{"formula": "yttrium bismuth scandium oxide (Y17Bi6ScO36)", "sg": "#1", "xc": "r²SCANh", "magnetization M [μB/atom]": 0.00}
{"formula": "intermetallic Ti6ZnGa", "sg": "#187", "xc": "r2SCAN", "magnetization M [μB/atom]": 0.01}
{"formula": "intermetallic Pt4Ag", "sg": "#87", "xc": "r2SCAN", "magnetization M [μB/atom]": 0.00}
{"formula": "1T-NbTe2", "sg": "#164", "xc": "r²SCAN+rVV10", "remark": "the magnetic order is undecided", "magnetization M [μB/atom]": 0.00}
{"formula": "spinel ZnRh2O4", "xc": "r2SCAN", "magnetization M [μB/atom]": 0.00}
{"formula": "lanthanum platinum silicide (La27Pt17Si)", "sg": "#1", "xc": "r2SCAN", "magnetization M [μB/atom]": 0.01}
{"formula": "CdAlBO4", "sg": "#62", "xc": "r²SCAN+rVV10", "magnetization M [μB/atom]": 0.00}
{"formula": "Mn3V2Si3O12", "sg": "#230", "xc": "r²SCAN+U", "remark": "the magnetic order is undecided", "magnetization M [μB/atom]": 0.95}
{"formula": "Sc4Sb3S", "sg": "#65", "xc": "r²SCAN+rVV10", "magnetization M [μB/atom]": 0.00}
{"formula": "intermetallic CaAg5In", "sg": "#119", "xc": "r2SCAN", "magnetization M [μB/atom]": 0.00}
{"formula": "barium cerium europium oxide (BaCe2EuO6)", "sg": "#31", "xc": "HSE06", "remark": "the magnetic order is undecided", "magnetization M [μB/atom]": 0.70}
{"formula": "NbIr2", "sg": "I41/amd", "xc": "r2SCAN", "magnetization M [μB/atom]": 0.00}
{"formula": "zinc titanium fluoride (ZnTiF6)", "sg": "#148", "xc": "r²SCAN0", "magnetization M [μB/atom]": 0.00}
{"formula": "scandium oxide (Sc6O5)", "sg": "#12", "xc": "r2SCAN", "magnetization M [μB/atom]": 0.00}
{"formula": "intermetallic Ta4Nb4Mo", "sg": "#139", "xc": "r2SCAN", "magnetization M [μB/atom]": 0.00}
{"formula": "ordered Sr2MnSn0.25Ge1.75OS6", "sg": "#8", "xc": "r2SCAN", "magnetization M [μB/atom]": 0.00}